We ran DFT (PBEsol) on Nb₆AlBi (space group #200) and found that its DOS near E_F (about ±0.2 eV) is 1.302 states/eV per atom. When HgY (space group #221) is calculated with DFT (LDA), the DOS near E_F (about ±0.2 eV) is 1.223 states/eV per atom, the mean carrier speed at the Fermi energy is 3.115 10⁵ m/s, the G_Hill is 26.33 GPa, the Hill-averaged Young's modulus is 71.28 GPa, the elastic tensor component C11 is 100.3 GPa and the elastic tensor component C12 is 71.53 GPa. When Al₂Sn₂Se₃S (space group #42) (-4.5% uniaxial deformation along [010]) is calculated with LAK, the DOS near E_F (about ±0.2 eV) is 0.222 states/eV per atom. We ran DFT (PBEsol) on CaInAl (space group #189) (remark: doubtful) and found that its DOS near E_F (about ±0.2 eV) is 0.391 states/eV per atom. When RhCuTe4 (space group P2/m) (+1.6% uniaxial strain along [100]) is calculated with HSEsol, the DOS near E_F (about ±0.2 eV) is 0.233 states/eV per atom. We ran DFT (PBEsol) on Co₂Ni₃Ag (space group #123) ((001) in-plane biaxial strain of -0.75%) and found that its DOS near E_F (about ±0.2 eV) is 0.999 states/eV per atom, its electron spin polarization in an energy window around E_F is -70.28 %, its largest local magnetic moment (spin contribution) is 1.733 μB, its elastic strain energy is 0.866 meV/atom and its mean biaxial stress (tension positive) is -1.798 GPa. When Ag3AsSe4 (space group P-43m) (-0.8% biaxial strain in the (111) plane) is calculated with BLYP (remark: doubtful), the DOS near E_F (about ±0.2 eV) is 0.720 states/eV per atom. We ran rMS-RPBEl on VReS3Te (space group P3m1) and found that its DOS near E_F (about ±0.2 eV) is 0.771 states/eV per atom. We ran DFT (r2SCAN) on Ti₃TaAl₂C₂ (space group #156) and found that its DOS near E_F (about ±0.2 eV) is 0.340 states/eV per atom. We ran optPBE-vdW on YCuP (space group #187) and found that its DOS near E_F (about ±0.2 eV) is 0.488 states/eV per atom, its mean carrier speed at the Fermi energy is 4.320 10⁵ m/s, its Drude ħω_p (rms average over x, y and z) is 3.856 eV, its in-plane Drude plasma frequency is 3.939 eV, its c-axis unscreened plasma energy is 3.684 eV and its (ρλ)_avg over directions is 15.14 10⁻¹⁶ Ω m². When La3CoSn (space group Pm-3m) (+0.8% biaxial strain in the (111) plane) is calculated with DFT (LDA), the DOS near E_F (about ±0.2 eV) is 0.766 states/eV per atom, the elastic strain energy is 1.215 meV/atom and the mean biaxial stress (tension positive) is 0.874 GPa. We ran WC on Sc3SiTe2 (space group Immm) and found that its DOS near E_F (about ±0.2 eV) is 0.419 states/eV per atom.